We ran r2SCAN on a Zn atom (bonded to 3 O and 1 H; to 4 O without the defect; 1.68 Å from the defect) at interstitial H (charge -1; as H on metal; nearest metals Zn at 1.6 Å, Zn at 1.7 Å, Ga at 2.5 Å, Zn at 2.9 Å and Zn at 2.9 Å) in gallium zinc oxide (amorphous, 1 Ga per 2 Zn) (remark: not checked against measurements; a learned potential made the glass; usually not the lowest form at this charge; includes a lasting rearrangement of the glass; without the cell's charged background, about 0.2 eV higher per unit of positive charge; with the core hole its sign may differ) and found that its initial-state Zn 1s core-level shift (CLS) from the mean Zn binding energy in the defect-free film is 0.16 eV and its initial-state zinc 1s core-electron binding energy minus that of the same atom without the defect is 0.87 eV.